clean tantalum (110) surface, ordered monolayer of the carboxylic acid C19H38O2 (R-COOH → RCOO* + ½ H2, R = octadecyl), packing density 3.72 molecules/nm², 2 per supercell / BEEF-vdW on rev-vdW-DF2 geometries (remark: this kind of calculation missed its lab check; such changes were mostly too negative; a carboxylate has bent over, and binds through its carbon too) / work function shift ΔΦ on coating -1.71 eV
amorphous GaZnO_x (Ga/Zn = 1/1), O atom (bonded to 2 Ga and 1 Zn at 1.79 to 2.37 Å), no defects, quench #1 / HSE06 on r2SCAN geometries (remark: such values missed their lab check; a learned potential made the glass) / ¹⁷O quadrupole coupling C_Q (eQV_zz/h) 4.25 MHz
amorphous HfO2 with 6.7 OH per nm², reaction O-H* + GaMe3 → O-GaMe2* + CH4 (GaMe3 = trimethylgallium), 1.19 nm² cell, gas at 10 Pa / transition-state theory on ωB97M-V//r2SCAN+rVV10 (remark: r2SCAN+rVV10 missed its lab check on sticking probabilities; one patch of a glass that a learned potential made) / log10(net TOF / s⁻¹) at 150 °C, without competing reactions 2.9 / log10(net TOF / s⁻¹) at 250 °C, without competing reactions 2.0 / log10(net TOF / s⁻¹) at 350 °C, without competing reactions 1.4 / log10(net TOF / s⁻¹) at 450 °C, without competing reactions 1.0
bare Ru(0001), ordered monolayer of the carboxylic acid C13H26O2 (R-COOH → RCOO* + ½ H2, R = dodecyl), 3.97 molecules per nm², 1 per cell / rev-vdW-DF2 (remark: this kind of calculation missed its lab check) / SAM thickness (uncoated surface's top atom to molecules' top atom, H atoms excluded) 13.5 Å
SF4/monolayer MoS2, freestanding, undissociated, 0.72 molecules/nm² / r2SCAN+rVV10 / deformation energy of the substrate 0.00 eV / E(adsorbate in adsorbed geometry) − E(relaxed free adsorbate) 0.00 eV / interaction energy of the deformed adsorbate and surface -0.28 eV / adsorption energy contribution from nonlocal vdW correlation -0.19 eV / change in zero-point vibrational energy on adsorption 0.01 eV / top harmonic vibrational wavenumber of the adsorbate 846 cm^-1
LaNiZn (No. 189), at the r2SCAN equilibrium geometry / LAK / Fermi velocity averaged over the Fermi surface 3.94 ×10⁵ m/s
Ge-H scission by HF (aq., Ge(SiH3)F2-H cluster for SiGe), associative pathway, 3 additional explicit waters, etchant concentration 1 mol/L / LC-ωPBE-D3(BJ)/SMD//B3LYP-D4 (remark: this method missed its lab check; ωB97M-V's barriers for Ge and SiGe are far above those from measured etch rates) / Gibbs free energy of activation ΔG‡ at 25 °C for the greatest climb from the reactants or any previously reached minimum 126.6 kJ mol⁻¹ / decadic logarithm of the Eyring–Polanyi rate per bond in s⁻¹ at 25 °C with etchant at 1 mol dm⁻³ -9.4
reaction Zr(CH3)(Cp)* → Zr(CH3)* + (Cp)* on Si-terminated ZrSi2(021) (axes c < a < b) / RPBE//rev-vdW-DF2 / activation energy (Ea) relative to the adsorbed reactant state 1.96 eV
gas-phase insertion reaction of SiH2 with SiHCl3 giving SiH2ClSiHCl2 / r2SCAN-D4//ωB97X-D3(BJ) (remark: the same calculation in ωB97M-V missed its lab check on activation energies) / singlet TS enthalpy relative to isolated reactants (T = 298 K) -41.1 kJ mol⁻¹
CH4 on Si-terminated tetragonal MoSi2(112) / detailed balance with unit sticking on optB88-vdW//rev-vdW-DF2 (remark: the same calculation in rev-vdW-DF2 missed its lab check on binding energies) / log10 of the rate constant for desorption in s⁻¹ at 200 °C 10.8 / log10 of the rate constant for desorption in s⁻¹ at 300 °C 11.0 / log10 of the rate constant for desorption in s⁻¹ at 400 °C 11.0
β-Ga2O3 (space group C2/m) doped with 3.2×10²¹ cm⁻³ Sn (8.33% substitution on the Ga sublattice), ordered neutral dopants, site CN = 6 (O neighbors), undoped-host lattice (r2SCAN), site sym. m, w/o SOC / HSE06 on r2SCAN geometries (remark: not checked against measurements) / number of conduction electrons per impurity atom 1 / calculated host bandgap before doping 4.151 eV
Cl_O in amorphous In-Ga-Zn-O (In:Ga:Zn = 3:2:1), O site originally coordinated by two Ga (1.86, 1.95 Å) and one In (2.15 Å), Fermi level at the CBM, referenced to ½Cl2 and ½O2 / r²SCAN (remark: a learned potential made the glass; not checked against measurements; one site in one model; in a larger cell the conduction band may take its electrons; includes a lasting rearrangement of the glass) / formation energy of the defect in the -1 charge state 3.61 eV
splitting of adsorbed H2 into 2 adsorbed hydrogen atoms on the iridium (111) surface carrying 2.9 CH2CHCH2 species per square nanometer, surface cell area 1.03 nm² / optB88-vdW//rev-vdW-DF2 (remark: not checked against measurements) / reaction energy with each species adsorbed separately -0.84 eV
In-Ga-Zn oxide (amorphous, 1:4:1 metal atomic ratio), O atom (bonded to 3 Ga; 3.97 Å from the defect) at interstitial H (charge +1; as a hydroxyl; nearest metals Ga at 2.3 Å, Zn at 2.5 Å, Ga at 2.5 Å, Ga at 2.5 Å and Zn at 2.8 Å) / LAK on r2SCAN geometries (remark: such values missed their lab check; a learned potential made the glass) / ¹⁷O quadrupole coupling C_Q (eQV_zz/h) -3.83 MHz
the gas-phase reaction BH2(OiPr) → BH(OiPr) + H / CCSD(T)//PBE0-D3(BJ) (remark: not checked against measurements) / bond dissociation enthalpy, ΔH_298 434.5 kJ mol⁻¹
the gas-phase reaction WCl3(NMe2)3 → WCl2(NMe2)3 + Cl / ωB97M-V//PBE0-D3(BJ) (remark: the functionals disagree widely) / bond dissociation enthalpy, ΔH_298 256.4 kJ mol⁻¹ / ΔGr at 298 K and 1 bar 214 kJ mol⁻¹ / ΔGr at 500 K and 1 bar 185 kJ mol⁻¹ / ΔGr at 700 K and 1 bar 157 kJ mol⁻¹
wurtzite-type AlN with boron substituted on 4.17% of the cation sites, (0001) film, -2% epitaxial strain, one Al46B2N48 SQS supercell, single-domain state / r2SCAN+rVV10 / clamped-ion piezoelectric coefficient e33 -0.54 C/m² / relaxed-ion minus clamped-ion piezoelectric constant e33 1.63 C/m² / elastic constant C33 without internal-strain relaxation 528 GPa
thermal ALD of NiSi2 on Si-terminated NiSi2(111) from Ni(iPr-dad)2, then SiH4, then H2, doses: 10 Pa for 2 s then 100 Pa for 10 s then 100 Pa for 10 s, with 5 s purges, iPr-dad: 1,4-diisopropyl-1,4-diazabutadiene / a mean-field microkinetic model on optB88-vdW//rev-vdW-DF2 (worse than guessing on published processes) (remark: this model missed its lab check; growth from the precursor alone may be false; the model has no sink for the precursor's carbon, so any that stays limits growth; no growth of NiSi2, with solid SiC favoured; that may be false, as this functional puts deposition too far uphill) / net areal density of Ni atoms added per cycle at 100 °C 0.00 atoms/nm² / net areal density of Si atoms added per cycle at 100 °C 0.00 atoms/nm²
reaction AlH2(Cp)* → AlH(Cp)* + H* on Al/Rh-terminated RhAl(110) / harmonic transition-state theory on rev-vdW-DF2 (remark: this method missed its lab check on barriers) / decadic logarithm of the forward rate coefficient in s⁻¹ at 200 °C 12.8 / decadic logarithm of the forward rate coefficient in s⁻¹ at 300 °C 12.8 / decadic logarithm of the forward rate coefficient in s⁻¹ at 400 °C 12.9 / log10 of the site-normalized backward rate constant in s⁻¹ at unit coverages, 300 °C 12.5 / reactive sticking coefficient at 300 °C (log10) 0.0
loss of one H atom from adsorbed CHNH2 to the Rh(111) surface, leaving CNH2* and H* / RPBE//rev-vdW-DF2 (remark: not checked against measurements) / reaction energy with each species adsorbed separately -0.53 eV
In-Ga-Zn oxide (amorphous, 3:1:2 metal atomic ratio), O atom (bonded to 3 In; 3.48 Å from the defect) at interstitial H (charge +1; as a hydroxyl; nearest metals Zn at 2.5 Å, Ga at 2.5 Å, In at 2.6 Å, In at 2.8 Å and In at 2.9 Å) / HSE06 on r2SCAN geometries (remark: such values missed their lab check; a learned potential made the glass) / ¹⁷O quadrupole coupling C_Q (eQV_zz/h) 3.98 MHz
gas-phase reaction Zr(allyl)Cl3 → ZrCl3 + allyl / a collision-limit estimate on r2SCAN-D4//PBE0-D3(BJ) (remark: not checked against measurements) / upper bound on log10(k∞/s⁻¹) at 200 °C -8.7 / upper bound on log10(k∞/s⁻¹) at 300 °C -4.0 / upper bound on log10(k∞/s⁻¹) at 400 °C -0.6
gas-phase reaction PH2Me → PH + CH4 / transition-state theory on PBE0-D3(BJ) (remark: not checked against measurements; the products need a change of spin) / log10(k∞/s⁻¹) at 200 °C -15.2 / log10(k∞/s⁻¹) at 300 °C -10.0 / log10(k∞/s⁻¹) at 400 °C -6.4
acid ionization [NbO(C2H4NO2)(OH)2(H2O)](aq) ⇌ H⁺(aq) + [NbO(C2H4NO2)(OH)3]⁻(aq), ligand, in any protonation state: glycinate / r2SCAN-D4/SMD//B3LYP-D4 with no outer waters and a literature proton hydration energy (remark: the same calculation in ωB97M-V/SMD missed its lab check; the method's mean absolute error on like measurements is 4.0 log units) / acid dissociation exponent at 25 °C 8.3
wurtzite ZnO (No. 186), sulfur on the oxygen site next to an oxygen vacancy defect, charge +2, atom: O with 4 Zn at 1.90 to 2.07 Å, 3.2 Å from the defect / r²SCAN / net Bader charge on O in the ground state -1.27 e / O Bader charge variation ΔQ with respect to the perfect lattice 0.00 e
water attack on Si(OH)3–OB(OH)2 with Si–O bond rupture in the aqueous phase (molecular model of borosilicate glass), microsolvated by 3 additional waters, in pure water, associative channel / r2SCAN-D4/SMD//B3LYP-D4 (remark: this method missed its lab check) / G_rel of the reactant complex (RC) at 25 °C, with the infinitely separated reactants set to zero 4.1 kJ mol⁻¹ / ΔG of the first intermediate (adduct) vs. separated reactants at 25 °C 43.3 kJ mol⁻¹ / G_rel of the 2nd TS (2 H transfers, T = 25 °C, zero at isolated reactants) 60.7 kJ mol⁻¹ / free energy of intermediate 2 (an adduct) with respect to the isolated reactants at 25 °C 64.6 kJ mol⁻¹ / Gibbs energy ΔG of the post-reactive complex relative to the reactants at infinite separation (25 °C) 5.4 kJ mol⁻¹
3C-SiC (No. 216), zinc on the silicon site, charge q = 0, 2S = 2 / HSE06 (remark: rough, as its spin state depends on the k-points) / on-site force constant of Zn along the softest direction 6.3 eV/Å² / middle eigenvalue of the on-site force-constant matrix of Zn 6.3 eV/Å² / maximum principal value of the onsite force-constant tensor Φii of the zinc atom 15.7 eV/Å²
MoP (No. 187), free-standing (0001) slab, 1.75 nm thick,, 11-atomic-layer slab, Mo termination on both surfaces, 300 K, current ∥ [11-20] / RPBE on rescaled r2SCAN geometries (remark: not checked against measurements) / width-normalized ballistic conductance at ΔEF = -0.2 eV 15.0 G₀/nm / width-normalized ballistic conductance at ΔEF = -0.1 eV 13.8 G₀/nm / width-normalized ballistic conductance at ΔEF = +0.1 eV 12.3 G₀/nm / width-normalized ballistic conductance at ΔEF = +0.2 eV 12.9 G₀/nm
NH2/NH-terminated amorphous Si3N4 (4.3 NH2/nm², 4.3 NH/nm²), reaction RuO4 → RuO4* (in which the surface's Si-N bond parts) at a full inhibitor layer of acetic acid (bound by AcOH + NH2* → C2H3O2* + NH3; 4.3 per nm²), 1.16 nm² surface unit cell, gas-phase pressure of 10 Pa / transition-state theory on optB88-vdW//r2SCAN+rVV10 (remark: not checked against measurements; from a constrained structure, not a true saddle; its edge-sharing tetrahedra may be unusually reactive; its electronic state is in doubt; one patch of a glass that a learned potential made; the final products' energy is unknown; the slab has a lower form; with estimated vibrations) / log10(net TOF / s⁻¹) at 150 °C, without competing reactions -43.1 / log10(net TOF / s⁻¹) at 250 °C, without competing reactions -34.7 / log10(net TOF / s⁻¹) at 350 °C, without competing reactions -29.0
argutite (GeO2), germanium vacancy defect, charge -3, spin 1/2, about C1 symmetry, nucleus: O with 2 Ge at 1.77 to 1.78 Å, 2.79 Å from the atom with the most spin / HSE06 / smallest-magnitude principal value of the ¹⁷O hyperfine tensor -4.32 MHz / principal component of A(¹⁷O) with the second-largest magnitude -4.42 MHz / oxygen-17 hyperfine interaction tensor eigenvalue farthest from zero -14.7 MHz / core-polarization contribution to the ¹⁷O isotropic hyperfine coupling constant 2.57 MHz
interstitial Cl in amorphous In-Ga-Zn oxide (In:Ga:Zn = 10:1:1), Fermi level at the conduction band minimum, against ½Cl2 / HISS (remark: a learned potential made the glass; not checked against measurements) / σ(E_f) over sites, q = -1 0.45 eV
α-Ge, substitutional silicon, neutral charge state / r2SCAN + T-matrix (remark: not checked against measurements) / resonant frequency of phonon–defect scattering 3.7 THz